single Ti_ad on Si(111) with all top-layer Si atoms singly F-terminated; r2SCAN+rVV10 (remark: an idealized termination); distance to the nearest F atom (at the easiest hop's saddle): 2.06 Å; height above the clean surface's outermost atom (at the easiest hop's saddle): 0.44 Å; magnitude of its Hirshfeld spin moment (at the easiest hop's saddle): 2.40 μB